Computed values

amorphous InGaZnO4 quenched at 270 K/ps, O atom (bonded to 1 In, 2 Ga and 1 Zn at 1.86 to 2.20 Å), defect-free, melt-quenched sample 7 by r²SCAN with semicore states (remark: such values missed their lab check; a learned potential made the glass; the sign means little, as η is near 1) → quadrupole coupling C_Q of ¹⁷O 1.70 MHz